{"compound": "cubic titanium nitride (TiN)", "space_group": "Fm-3m", "system": "randomly located titanium vacancy defects (V_Ti), Ti-site fraction 6%, overall site fraction 2.9/100", "method": "PBEsol", "typical spacing from one titanium atom to the closest other titanium atom [Å]": 2.91, "typical interatomic distance from titanium to the closest nitrogen atom [Å]": 2.06, "typical spacing from one nitrogen atom to the closest other nitrogen atom [Å]": 2.92}
{"compound": "TiSi2", "space_group": "Fddd", "system": "antisite disorder, long-range order parameter 0.51, where 1 is ordered and 0 random", "method": "PBEsol", "remark": "the lattice partly rebuilt itself on relaxing; a cell changed shape, which a film might not allow; not fully relaxed", "typical spacing from one titanium atom to the closest other titanium atom [Å]": 2.83, "typical interatomic distance from titanium to the closest silicon atom [Å]": 2.53, "typical spacing from one silicon atom to the closest other silicon atom [Å]": 2.45}
{"compound": "tetragonal titanium aluminide (TiAl)", "space_group": "P4/mmm", "system": "randomly located titanium vacancy defects (V_Ti), Ti-site fraction 24%, overall site fraction 11.8/100", "method": "PBEsol", "remark": "the lattice partly rebuilt itself on relaxing; a cell changed shape, which a film might not allow; not fully relaxed", "typical spacing from one titanium atom to the closest other titanium atom [Å]": 2.82, "typical interatomic distance from titanium to the closest aluminum atom [Å]": 2.67, "typical spacing from one aluminum atom to the closest other aluminum atom [Å]": 2.73}